Computed values

Task: estimate the PBE0-D3(BJ)//ωB97X-D3(BJ) result for the gas-phase ion-pair formation e⁻ + NiMe2 → NiMe⁺ + CH3⁻ + e⁻ (remark: not checked against measurements; a ground state's spin is unsure).
Answer: thermochemical threshold energy at 0 K 9.86 eV

Q: What does ωB97M-V//ωB97X-D3(BJ) give for the gas-phase dissociative electron attachment e⁻ + PH2(NEtMe) → PH2⁻ + NEtMe (remark: not checked against measurements)?
A: The thermochemical threshold energy at 0 K is 1.57 eV.

Q: What does ωB97M-V//ωB97X-D3(BJ) give for the gas-phase dissociative electron attachment e⁻ + Y(MeCp)3 → Y(MeCp)2⁻ + MeCp (remark: not checked against measurements; spin-contaminated)?
A: The thermochemical threshold energy at 0 K is 3.82 eV.

Task: estimate the B2GP-PLYP-D3(BJ)//ωB97X-D3(BJ) result for the gas-phase dissociative ionization e⁻ + Ga(OMe)2 → Ga(OMe) + OCH3⁺ (rearranged) + 2 e⁻ (remark: not checked against measurements).
Answer: thermochemical threshold energy at 0 K 8.74 eV

Q: What does PBE0-D3(BJ)//ωB97X-D3(BJ) give for the gas-phase dissociative electron attachment e⁻ + MoCl3(OtBu) → MoCl2(OtBu)⁻ + Cl (remark: not checked against measurements)?
A: The thermochemical threshold energy at 0 K is 1.87 eV.

Task: estimate the CCSD(T)//ωB97X-D3(BJ) result for the gas-phase electron–SbOCl2 collision process yielding the SbCl2⁺ fragment ion, a neutral O atom and 2 free electrons (remark: not checked against measurements).
Answer: thermochemical threshold energy at 0 K 11.23 eV

Q: What does ωB97M-V//ωB97X-D3(BJ) give for the gas-phase dissociative ionization e⁻ + MoO2Cl(OiPr) → MoO2(OiPr)⁺ + Cl + 2 e⁻ (remark: not checked against measurements)?
A: The thermochemical threshold energy at 0 K is 12.73 eV.

Task: estimate the r2SCAN-D4//ωB97X-D3(BJ) result for the dissociation of an isolated SnCl2(C2H4) molecule into SnCl(C2H4) and Cl⁻ upon capture of a free electron (remark: not checked against measurements).
Answer: thermochemical threshold energy at 0 K 0.06 eV

Task: estimate the r2SCAN-D4//ωB97X-D3(BJ) result for dissociative electron capture by gaseous WHF4 to give WHF3⁻ and atomic fluorine (remark: not checked against measurements; a ground state's spin is unsure).
Answer: thermochemical threshold energy at 0 K 3.84 eV

Q: What does B2GP-PLYP-D3(BJ)//ωB97X-D3(BJ) give for the gas-phase dissociative ionization e⁻ + Ir(MeCp)(C2H4)2 → Ir(C2H4)2⁺ + MeCp + 2 e⁻ (remark: not checked against measurements; a ground state's spin is unsure)?
A: The thermochemical threshold energy at 0 K is 11.47 eV.

Task: estimate the r2SCAN-D4//ωB97X-D3(BJ) result for F⁺ fragment ion production via e⁻ + IF6 → IF5 + F⁺ + 2e⁻ in the gas phase (remark: not checked against measurements).
Answer: thermochemical threshold energy at 0 K 18.96 eV

Task: estimate the B2GP-PLYP-D3(BJ)//ωB97X-D3(BJ) result for Br⁺ fragment ion production via e⁻ + TaCl4Br → TaCl4 + Br⁺ + 2e⁻ in the gas phase (remark: not checked against measurements).
Answer: thermochemical threshold energy at 0 K 14.78 eV

Task: estimate the PBE0-D3(BJ)//ωB97X-D3(BJ) result for the gas-phase dissociative ionization e⁻ + GeCl3(OSiH3) → GeCl2(OSiH3)⁺ + Cl + 2 e⁻ (remark: not checked against measurements).
Answer: thermochemical threshold energy at 0 K 11.94 eV

Q: What does PBE0-D3(BJ)//ωB97X-D3(BJ) give for the gas-phase dissociative ionization e⁻ + dmamp → CH2NMe2⁺ + Me2CO + 2 e⁻ (parent molecule: 1-dimethylamino-2-methyl-2-propoxyl radical) (remark: not checked against measurements)?
A: The thermochemical threshold energy at 0 K is 5.46 eV.

Task: estimate the r2SCAN-D4//ωB97X-D3(BJ) result for the gas-phase electron–ZnHF collision process yielding the ZnH⁺ fragment ion, a neutral F atom and 2 free electrons (remark: not checked against measurements).
Answer: thermochemical threshold energy at 0 K 13.55 eV

Task: estimate the ωB97M-V//ωB97X-D3(BJ) result for the gas-phase dissociative electron attachment e⁻ + iPrOH → iPr + OH⁻ (parent molecule: isopropanol) (remark: not checked against measurements).
Answer: thermochemical threshold energy at 0 K 2.30 eV